First-principles data

r2SCAN+rVV10 gives C15H12N2O4 (No. 2) an electrons per atom (filled shells, N 2p) of 2.8 and a band centre from the valence band top (filled shells, N 2p) of -6.28 eV. r2SCAN+rVV10 predicts that FeLa6Te2 (No. 189) has an electrons per atom (filled shells, Te 5s) of 1.6, a band centre from the Fermi level (filled shells, Te 5s) of -12.05 eV, an electrons per atom (filled shells, Te 5p) of 4.3 and a band centre from the Fermi level (filled shells, Te 5p) of -3.94 eV. r2SCAN+U predicts that CuHo2B8O16 (No. 55) has an electrons per atom (filled shells, O 2p) of 4.9 and a band centre from the valence band top (filled shells, O 2p) of -3.53 eV. r2SCAN+U predicts that Li6MnV3P6O24 (No. 1) has an electrons per atom (filled shells, O 2p) of 5.1 and a band centre from the valence band top (filled shells, O 2p) of -4.48 eV. r²SCAN predicts that In4Au2Eu (No. 62) has an electrons per atom (filled shells, Eu 5d) of 1.8, a band centre from the Fermi level (filled shells, Eu 5d) of -3.09 eV, an electrons per atom (filled shells, Eu 4f) of 6.9, a band centre from the Fermi level (filled shells, Eu 4f) of -0.42 eV, an electrons per atom (filled shells, Au 5d) of 9.5 and a band centre from the Fermi level (filled shells, Au 5d) of -5.16 eV. r2SCAN+rVV10 gives AlInZnTe4 (No. 82) an electrons per atom (filled shells, Te 5s) of 1.7, a band centre from the valence band top (filled shells, Te 5s) of -10.87 eV, an electrons per atom (filled shells, Te 5p) of 4.5 and a band centre from the valence band top (filled shells, Te 5p) of -2.29 eV. r²SCAN gives Cs3U2O10As (No. 15) an electrons per atom (filled shells, Cs 5p) of 5.9, a band centre from the valence band top (filled shells, Cs 5p) of -6.76 eV, an electrons per atom (filled shells, U 6d) of 1.7, a band centre from the valence band top (filled shells, U 6d) of -3.03 eV, an electrons per atom (filled shells, U 5f) of 2.5 and a band centre from the valence band top (filled shells, U 5f) of -1.58 eV. r2SCAN+rVV10 gives TlSe-type GaInSe2 an electrons per atom (filled shells, In 5s) of 1.3, a band centre from the Fermi level (filled shells, In 5s) of -4.39 eV, an electrons per atom (filled shells, In 5p) of 1.5, an electrons per atom (filled shells, Ga 4s) of 1.0, a band centre from the Fermi level (filled shells, Ga 4s) of -7.77 eV and an electrons per atom (filled shells, Ga 4p) of 1.7. r2SCAN+U gives V2SbO6 (P42nm) an electrons per atom (filled shells, O 2p) of 5.0 and a band centre from the valence band top (filled shells, O 2p) of -4.52 eV. r2SCAN+U predicts that MoUO5 (No. 54) has an electrons per atom (filled shells, U 6d) of 1.5, a band centre from the valence band top (filled shells, U 6d) of -4.49 eV, an electrons per atom (filled shells, U 5f) of 2.5, a band centre from the valence band top (filled shells, U 5f) of -2.04 eV, an electrons per atom (filled shells, Mo 4d) of 3.5 and a band centre from the valence band top (filled shells, Mo 4d) of -4.70 eV. r²SCAN gives Au3Mg5Ba (No. 63) an electrons per atom (filled shells, Ba 5p) of 6.0, a band centre from the Fermi level (filled shells, Ba 5p) of -14.03 eV, an electrons per atom (filled shells, Au 5d) of 9.8 and a band centre from the Fermi level (filled shells, Au 5d) of -4.98 eV. r2SCAN+rVV10 predicts that AgSCl5 (Imma) has an electrons per atom (filled shells, Ag 4d) of 9.8, a band centre from the valence band top (filled shells, Ag 4d) of -2.21 eV, an electrons per atom (filled shells, S 3p) of 3.2, an electrons per atom (filled shells, Cl 3p) of 5.2 and a band centre from the valence band top (filled shells, Cl 3p) of -3.04 eV. r²SCAN predicts that Pb2Ag5O6 (No. 162) has an electrons per atom (filled shells, O 2p) of 4.9 and a band centre from the Fermi level (filled shells, O 2p) of -4.29 eV. r²SCAN gives YPt2Ga3 (C2/m) an electrons per atom (filled shells, Y 4d) of 1.9, a band centre from the Fermi level (filled shells, Y 4d) of -2.65 eV, an electrons per atom (filled shells, Pt 5d) of 8.9, a band centre from the Fermi level (filled shells, Pt 5d) of -3.85 eV, an electrons per atom (filled shells, Ga 4s) of 1.1 and a band centre from the Fermi level (filled shells, Ga 4s) of -7.16 eV. r2SCAN+rVV10 gives TlSeS2 (No. 1) an electrons per atom (filled shells, Tl 6s) of 1.9, a band centre from the valence band top (filled shells, Tl 6s) of -4.73 eV, an electrons per atom (filled shells, Tl 6p) of 0.9, an electrons per atom (filled shells, Se 4p) of 4.1, a band centre from the valence band top (filled shells, Se 4p) of -3.24 eV and an electrons per atom (filled shells, S 3p) of 4.2. r²SCAN predicts that NbTaLaGe2 (No. 119) has an electrons per atom (filled shells, Nb 4d) of 4.3, a band centre from the Fermi level (filled shells, Nb 4d) of -1.99 eV, an electrons per atom (filled shells, Ge 4s) of 1.3, a band centre from the Fermi level (filled shells, Ge 4s) of -9.06 eV, an electrons per atom (filled shells, Ge 4p) of 2.9 and a band centre from the Fermi level (filled shells, Ge 4p) of -2.95 eV. r²SCAN gives Ga2Mn6CN (No. 225) an electrons per atom (filled shells, C 2p) of 3.5, a band centre from the Fermi level (filled shells, C 2p) of -5.43 eV, an electrons per atom (filled shells, N 2p) of 4.4 and a band centre from the Fermi level (filled shells, N 2p) of -6.26 eV. r²SCAN predicts that Y3Pd4P4 (Immm) has an electrons per atom (filled shells, Y 4d) of 2.1, a band centre from the Fermi level (filled shells, Y 4d) of -3.27 eV, an electrons per atom (filled shells, Pd 4d) of 9.3, a band centre from the Fermi level (filled shells, Pd 4d) of -3.65 eV, an electrons per atom (filled shells, P 3p) of 3.8 and a band centre from the Fermi level (filled shells, P 3p) of -3.91 eV. r²SCAN predicts that CoNbZr (No. 70) has an electrons per atom (filled shells, Zr 4d) of 3.2, a band centre from the Fermi level (filled shells, Zr 4d) of -1.94 eV, an electrons per atom (filled shells, Nb 4d) of 4.3, a band centre from the Fermi level (filled shells, Nb 4d) of -1.90 eV, an electrons per atom (filled shells, Co 3d) of 7.9 and a band centre from the Fermi level (filled shells, Co 3d) of -1.98 eV. r2SCAN+rVV10 predicts that EuPo (Fm-3m) has an electrons per atom (filled shells, Eu 5d) of 1.4, a band centre from the Fermi level (filled shells, Eu 5d) of -3.86 eV, an electrons per atom (filled shells, Eu 4f) of 6.9, a band centre from the Fermi level (filled shells, Eu 4f) of -0.33 eV, an electrons per atom (filled shells, Po 6p) of 4.5 and a band centre from the Fermi level (filled shells, Po 6p) of -3.04 eV. r²SCAN gives Na2PdSe2O6 (No. 12) an electrons per atom (filled shells, Pd 4d) of 8.6, a band centre from the valence band top (filled shells, Pd 4d) of -1.26 eV, an electrons per atom (filled shells, Se 4p) of 2.2, a band centre from the valence band top (filled shells, Se 4p) of -5.35 eV, an electrons per atom (filled shells, O 2p) of 4.9 and a band centre from the valence band top (filled shells, O 2p) of -3.36 eV. r²SCAN gives Pd3NiTiZr2As4 (No. 6) an electrons per atom (filled shells, Zr 4d) of 3.1, a band centre from the Fermi level (filled shells, Zr 4d) of -2.94 eV, an electrons per atom (filled shells, Ti 3d) of 2.8, a band centre from the Fermi level (filled shells, Ti 3d) of -2.14 eV, an electrons per atom (filled shells, Ni 3d) of 8.9 and a band centre from the Fermi level (filled shells, Ni 3d) of -1.97 eV. r2SCAN+rVV10 gives Ga2K2As3 (No. 14) an electrons per atom (filled shells, K 3p) of 6.0, a band centre from the valence band top (filled shells, K 3p) of -14.41 eV, an electrons per atom (filled shells, Ga 4s) of 1.1, a band centre from the valence band top (filled shells, Ga 4s) of -6.31 eV, an electrons per atom (filled shells, Ga 4p) of 1.9 and an electrons per atom (filled shells, As 4s) of 1.6. r²SCAN gives Ce2FeIr3Si4 (P-4m2) an electrons per atom (filled shells, Ce 5d) of 2.4, a band centre from the Fermi level (filled shells, Ce 5d) of -3.09 eV, an electrons per atom (filled shells, Ce 4f) of 1.1, a band centre from the Fermi level (filled shells, Ce 4f) of -0.57 eV, an electrons per atom (filled shells, Fe 3d) of 7.0 and a band centre from the Fermi level (filled shells, Fe 3d) of -1.70 eV. r2SCAN+rVV10 gives C2H24Co2N22O8 (No. 2) an electrons per atom (filled shells, N 2p) of 3.5, a band centre from the valence band top (filled shells, N 2p) of -5.11 eV, an electrons per atom (filled shells, H 1s) of 0.5 and a band centre from the valence band top (filled shells, H 1s) of -6.72 eV. r²SCAN gives LaCu3Al2 (Cmcm) an electrons per atom (filled shells, Al 3p) of 2.6 and a band centre from the Fermi level (filled shells, Al 3p) of -3.10 eV. r²SCAN gives Ga3ZnAu4Ca2 (No. 115) an electrons per atom (filled shells, Ga 4p) of 2.7 and a band centre from the Fermi level (filled shells, Ga 4p) of -3.12 eV. r2SCAN+rVV10 gives Si(NH3)2F4·2NH3 (No. 64) an electrons per atom (filled shells, F 2p) of 5.7 and a band centre from the valence band top (filled shells, F 2p) of -3.55 eV. r²SCAN gives InLa2N3 (No. 15) an electrons per atom (filled shells, In 5p) of 1.2, a band centre from the valence band top (filled shells, In 5p) of -3.68 eV, an electrons per atom (filled shells, N 2p) of 4.0 and a band centre from the valence band top (filled shells, N 2p) of -1.38 eV. r²SCAN predicts that Sn2Ba8Sb (No. 12) has an electrons per atom (filled shells, Sb 5s) of 1.8, a band centre from the Fermi level (filled shells, Sb 5s) of -8.80 eV, an electrons per atom (filled shells, Sb 5p) of 4.9 and a band centre from the Fermi level (filled shells, Sb 5p) of -2.08 eV. r²SCAN gives Eu6TeO12 (R-3) an electrons per atom (filled shells, Eu 5d) of 1.1, a band centre from the valence band top (filled shells, Eu 5d) of -3.09 eV, an electrons per atom (filled shells, Eu 4f) of 6.2, a band centre from the valence band top (filled shells, Eu 4f) of -0.98 eV, an electrons per atom (filled shells, Te 5s) of 0.7 and a band centre from the valence band top (filled shells, Te 5s) of -9.88 eV. r2SCAN+rVV10 predicts that LuBr3 (No. 148) has an electrons per atom (filled shells, Lu 5d) of 1.8, an electrons per atom (filled shells, Lu 4f) of 14, a band centre from the valence band top (filled shells, Lu 4f) of -3.40 eV, an electrons per atom (filled shells, Br 4p) of 5.3 and a band centre from the valence band top (filled shells, Br 4p) of -1.43 eV.